Formula	Case	Method	Remark	Apparent reaction barrier measured from the isolated neutral dangling bond and gaseous NH$_3$ [eV]
near-interface Si dangling bond with three O back-bonds at SiO$_2$/Si-strained Si$_{0.75}$Ge$_{0.25}$(001)	3.6 Å into the amorphous SiO2 from interface 2, total charge 0, reaction: Si• + NH3 → Si-NH2 + H	HSE06 hybrid DFT	one path at one site in one model; the bonds that change differ from those named; more than one step, with one saddle converged; not checked against measurements	0.15